First-principles data

When the (001) surface of CaLaSe2 [I41/amd] (8.9 Å film) is calculated with r²SCAN, the E$_{surf}$ is 0.50 J/m^2.

When tetragonal ZnCrZr$_2$ [P4/mmm] is calculated with r²SCAN, the cell parameter a is 3.300 Å, the lattice constant c is 6.499 Å, the D$_{calc}$ is 7.035 g/cm3, the mean nearest-neighbor separation is 2.816 Å and the minimum nearest-neighbour distance is 2.787 Å.

When a neutral lithium monovacancy (V$_{\mathrm{Li}}$) (next to 4 Li and 4 Tl) in cubic TlLi$_3$ [Fm-3m] (32-atom cell, Li-rich) is calculated with BLYP (remark: doubtful: it includes the strain energy of another functional's geometry), the formation energy is 0.74 eV.

When monoclinic Sr$_6$N$_2$OF$_3$ [C2/m] is calculated with SevenNet-0 (machine-learned potential), the B$_0$ is 61 GPa.